{"formula": "Co2AlGe2 (cobalt aluminum germanide)", "sg": "P-3m1", "xc": "r2SCAN", "average vacancy-set energy [eV]": 0.85}
{"formula": "LuY7Ni4F32 (lutetium yttrium nickel fluoride)", "sg": "Cm", "xc": "r²SCAN+U", "calculated energy gap [eV]": 5.22}
{"formula": "Li2BaSiS4", "sg": "I-42m", "case": "(100) surface", "xc": "r2SCAN", "surface formation energy [J/m²]": 0.50}
{"formula": "Zr5Pb3Te (zirconium lead telluride)", "sg": "P63/mcm", "case": "(0001) surface", "xc": "BEEF-vdW, on RPBE's structures", "ΔE_ads of H* (DFT, BEEF-vdW) [eV]": -0.86}
{"formula": "Ni2MnTe3 (nickel manganese telluride)", "sg": "Pmmn", "xc": "r²SCAN+rVV10", "heat of formation [eV/atom]": -0.23}
{"formula": "Cu4Mo5O17 (copper molybdenum oxide)", "sg": "P-1", "case": "(10-1) surface", "xc": "r2SCAN", "surface formation energy [J/m²]": 0.45}
{"formula": "Hf8BC7", "sg": "Fm-3m", "xc": "r2SCAN", "magnetic moment per atom [Bohr magnetons per atom]": 0.00}
{"formula": "Fe-Co-Al compound Fe4CoAl2", "sg": "R3m", "case": "elements: metals", "xc": "r2SCAN", "energy cost of the most favourable interchange of two atoms of different species [eV]": -0.22}
{"formula": "Nb10Ge7 (niobium germanide)", "sg": "P-31m", "xc": "r2SCAN", "crystallographic density D_x [g/cm³]": 8.39, "E_compound − E_competing phases [meV/atom]": 8, "atomization energy per atom [eV/atom]": 5.88, "total DOS at the Fermi energy [per eV per atom]": 0.57}
{"formula": "In3Se4 (indium selenide)", "sg": "R-3m", "xc": "r2SCAN", "proportion of the equilibrium particle surface occupied by the dominant facet type [%]": 82, "crystal elongation from the Wulff construction": 1}
{"formula": "aeschynite-type calcium metatantalate", "xc": "evGW0", "calculated energy gap [eV]": 5.84, "measured": "CaTa2O6 (phase not stated): band gap 4.0 eV"}
{"formula": "Y3ReC3", "sg": "Cmcm", "case": "(001) surface", "xc": "r²SCAN+rVV10", "surface formation energy [J/m²]": 1.44}
{"formula": "Zr-Pt-Cu compound ZrPtCu4", "sg": "F-43m", "xc": "r2SCAN", "mean atomic volume [Å3/atom]": 13.4}
{"formula": "Sr2Sc2O5 (strontium scandium oxide)", "sg": "Ima2", "xc": "r²SCAN+rVV10", "mean atomic volume [Å3/atom]": 14.8}
{"formula": "HoNiIn4", "sg": "Cmcm", "case": "interstitial H", "xc": "r2SCAN", "remark": "4f moments left out", "binding energy of a single interstitial H atom [eV]": -0.29, "relaxation volume Ω_rel of an interstitial hydrogen atom [Å³]": 4.2, "ΔM_tot of the cell on adding one H atom [μ_B]": 0.00}
{"formula": "AlSiO3", "sg": "P-31m", "xc": "r2SCAN", "heat of formation [eV/atom]": -2.94}